Formula, Symmetry, Theory, Result
C11H15NO2, P21, r²SCAN+rVV10, mean net atomic charge of C from Bader analysis 0.15 e; mean net atomic charge of H from Bader analysis 0.14 e; mean net atomic charge of O from Bader analysis -1.20 e; mean net atomic charge of N from Bader analysis -1.26 e
UO2F2, R-3m, hybrid DFT (HSE06), calculated smallest valence-to-conduction band separation at the same k-point 5.00 eV; calculated band gap with SOC 4.50 eV; calculated direct band gap with SOC 4.50 eV
NbFe2Pt8, C2/m, DFT (r2SCAN), Nb 4d projected DOS at the Fermi level (states/eV per Nb atom) 0.80; Fe 3d projected DOS at the Fermi level (states/eV per Fe atom) 0.60; Pt 5d projected DOS at the Fermi level (states/eV per Pt atom) 0.52
ZrOsGe, P-62m, DFT (r2SCAN), reflectance (λ = 450 nm) 53 %; reflectance (λ = 550 nm) 50 %; reflectance (λ = 633 nm) 47 %; reflectance (λ = 650 nm) 45 %